* Ir(MeCp)(cod)/purge/CH3OH/purge thermal ALD cycle for Ir growth on Ir(211), doses: 10 Pa for 2 s then 100 Pa for 10 s, with 5 s purges, cod: 1,5-cyclooctadiene: a mean-field microkinetic model on rev-vdW-DF2 (worse than guessing on published processes) (remark: this model missed its lab check; every site acts as a step edge in the model; the precursor already loosens a ligand as it lands; the model has no sink for the precursor's carbon, so any that stays limits growth; no growth of Ir, with solid C favoured; that may be false, as this functional puts deposition too far uphill) net Ir GPC at 100 °C 0.00 atoms/nm², net Ir GPC at 200 °C 0.00 atoms/nm², net Ir GPC at 300 °C 0.00 atoms/nm², net Ir GPC at 400 °C 0.00 atoms/nm²